DFT results

LiLuC2N4 (Pbcn) by r²SCAN => mean Bader basin volume (Li) 3.7 Å³, mean Bader basin volume (Lu) 12.3 Å³, mean Bader basin volume (C) 6.6 Å³, mean Bader basin volume (N) 17.7 Å³
pyrargyrite silver thioantimonite (R3c) by r²SCAN+rVV10 => mean Bader basin volume (Ag) 20.3 Å³, mean Bader basin volume (Sb) 23.5 Å³, mean Bader basin volume (S) 23.0 Å³
UOIBr2 (C2/m) by r²SCAN+rVV10 => mean Bader basin volume (U) 17.4 Å³, mean Bader basin volume (O) 12.3 Å³, mean Bader basin volume (I) 46.8 Å³, mean Bader basin volume (Br) 36.7 Å³
C22H12N2O2S (P-1) by r²SCAN+rVV10 => mean Bader basin volume (C) 9.9 Å³, mean Bader basin volume (H) 6.2 Å³, mean Bader basin volume (O) 19.2 Å³, mean Bader basin volume (N) 15.9 Å³, mean Bader basin volume (S) 4.8 Å³